We ran r2SCAN+rVV10 on polar orthorhombic (Pca21) ZrO2 with Y on 6.25% of the cation sites and V on 6.25% of the cation sites (stress-free, one quasi-random Zr28Y2V2O64 cell) and found that its effective coordination number of Y is 6.7, its mean bond length of Y is 2.264 Å, its effective coordination number of Zr is 6.4, its mean bond length of Zr is 2.133 Å, its effective coordination number of V is 4.6 and its mean bond length of V is 1.832 Å.